DFT results

Calculations on Cr2Fe3GaGe (space group No. 65) with r2SCAN yield a heat of formation of 0.0 eV/atom.

Calculations on BiCo3O6 (space group No. 1) with r2SCAN+U yield a heat of formation of -1.1 eV/atom.

With r2SCAN, we obtain for KNaO (space group No. 8) a heat of formation of -1.2 eV/atom.

With PBE, we obtain for BaLa3Sn2 (space group P4/nmm) a heat of formation of -0.6 eV/atom.

With r2SCAN, we obtain for rubidium aluminium tungstate (space group No. 164) a heat of formation of -2.6 eV/atom.

Calculations on BaH4Mg (space group No. 63) with r2SCAN yield a heat of formation of -0.5 eV/atom.

Calculations on zinc metagermanate (space group No. 12) with HSE06 yield a heat of formation of -1.6 eV/atom.

With r2SCAN+D4, we obtain for AgAlSSe (space group No. 24) a heat of formation of -0.8 eV/atom.

Calculations on O3SbTl3 (space group No. 198) with r2SCAN+rVV10 yield a heat of formation of -1.0 eV/atom.

With r2SCAN+rVV10, we obtain for Pb5Pd4 (space group No. 160) a heat of formation of -0.2 eV/atom.

Calculations on Gd3Ni (space group No. 62) with r2SCAN yield a heat of formation of -0.2 eV/atom.

With r2SCAN+rVV10, we obtain for Cl2O4TcTl (space group No. 42) a heat of formation of -1.1 eV/atom.